First-principles data

## PtNi$_4$CuAl$_6$ (No. 6), +1.5% strain applied along the [010] axis
DFT (PBEsol) results
lattice parameter a: 6.475 Å
cell parameter along the b axis: 2.964 Å
cell length c: 8.178 Å
mass per unit volume: 7.318 g/cc
mean nearest-neighbour (NN) spacing: 2.491 Å
shortest center-to-vertex distance in the Ni coordination polyhedron: 2.454 Å

## CSi$_9$ (No. 82)
r2SCAN meta-GGA results
lattice parameter a: 8.221 Å
cell length c: 5.223 Å
mass per unit volume: 2.491 g/cc
mean nearest-neighbour (NN) spacing: 2.134 Å

## Li$_8$WO$_6$ (No. 148), ε$_{biax}$ = +3% in the (0001) plane
DFT (PBEsol) results
lattice parameter a: 5.531 Å
cell length c: 14.96 Å
mass per unit volume: 4.216 g/cc
mean nearest-neighbour (NN) spacing: 1.957 Å
shortest center-to-vertex distance in the Li coordination polyhedron: 1.914 Å
distance from lithium to the furthest atom in its first coordination sphere: 2.556 Å

## EuNdB$_{12}$ (No. 225)
PBE+U results
lattice parameter a: 8.306 Å